Computed values

compound, symmetry, case, functional, remark, defect formation energy [eV]
ordered Sn₀.₅Ge₀.₅Se, Cm, "point defect Va_Ge⁰ (site 1 of 4), 48-atom cell, μi = μi(pure element)", PBEsol, doubtful: it relaxed to a cell whose proportions differ from the given one's by over 8%, 0.25
TiPtSTe3, P3m1, "neutral Pt-on-Ti antisite, 24-atom cell, from the pure elements", HSE06+D3(BJ), doubtful: it includes the strain energy of another functional's geometry, 2.36
CsLaPbF6, P3, "neutral La interstitial, 27-atom cell, from the pure elements", GAM, doubtful: it includes the strain energy of another functional's geometry, 1.36
Sr₃VSi₂O₈, P3̄m1, "point defect Va_Sr⁰ (23-fold site), 42-atom cell, μi = μi(pure element)", r²SCAN, doubtful: the cell's symmetry or starting geometry may have kept it from a lower structure, 3.45